crystal; symmetry; case; expt.; method; remark; E_f [eV atom⁻¹]
ZrSi2N4; P21/m; -; -; PET-OMat-S (machine-learned potential); -; -1.16
Bi2ScSbS3Te3; Cm; -; -; DFT (LDA); doubtful: it includes the strain energy of another functional's geometry; -0.59
Cu4In3Sn; Pmm2; -; -; RPBE; doubtful: it includes the strain energy of another functional's geometry; 0.03
akimotoite (MgSiO3); R-3; -; formation enthalpy = -1486.6 kJ/mol (ilmenite, 298 K); DFT (LDA); -; -3.13
ScGa3O6; R3; -; -; AM05; -; -2.26
SiGe3N4O2; P1; -; -; PBE+D3(BJ); doubtful: it includes the strain energy of another functional's geometry; -0.85
delta-GaSe; P63mc; -; GaSe (phase not stated): formation enthalpy = -35 kcal/mol (298 K, combustion calorimetry); PBE+D4; -; -0.56
Ni2SeTe; P4mm; -; -; DFT-r2SCAN; doubtful: it includes the strain energy of another functional's geometry; -0.19
TiIrO4; Cmmm; -; -; DFT-PBEsol; -; -1.94
beta-antimony tetroxide; -; -; Sb2O4 (phase not stated): formation enthalpy = -895 kJ/mol (298 K); MACE-MPA-0 (machine-learned potential); -; -1.55
MgZnSe2; R3m; -; -; SevenNet-0 (machine-learned potential); -; -0.98
WC-type TaC; P-6m2; -; TaC (Fm-3m): formation enthalpy = -142.7 kJ/mol (298.15 K); MACE-MPA-0 (machine-learned potential); -; -0.27
Bi3SbTe4Se2; -; sheet; -; DFT-PBEsol; -; -0.20
CuGaSTe; Pm; 2D slab, 1-layer-thick film; -; PET-OMat-S (machine-learned potential); doubtful: it includes the strain energy of another functional's geometry; -0.16
manganese phosphorus triselenide; C2/m; 2D slab, 1-layer-thick film; -; MACE-MPA-0 (machine-learned potential); doubtful: it includes the strain energy of another functional's geometry; -0.27
NbMoSe4; Cm; 2D slab, 1-layer-thick film; -; DFT (LDA); doubtful: it includes the strain energy of another functional's geometry; -0.72
In2GaB3N6; P-6; -; -; r²SCAN+rVV10; doubtful: it includes the strain energy of another functional's geometry; -0.40
In2GaAlAs4; Pmm2; -; -; DFT-PBEsol; -; -0.26
Na2GeO3; Cmc21; -; -; MACE-MPA-0 (machine-learned potential); -; -1.93
BaSrZrMnO6; Pmmm; -; -; PW91; "not the ground state; doubtful: it includes the strain energy of another functional's geometry"; -2.90
Na2PtAs2; Cmcm; -; -; DFT-PBEsol; doubtful: it includes the strain energy of another functional's geometry; -0.39
Pb3S2Se; P-3m1; -; -; DFT-PBE; doubtful: it includes the strain energy of another functional's geometry; -0.54
Hf3TiS8; P2/m; 2D slab, 1-layer-thick film; -; rev-vdW-DF2; doubtful: it includes the strain energy of another functional's geometry; -1.61
thallium bismuth telluride; R-3m; -; -; DFT-PBEsol; -; -0.27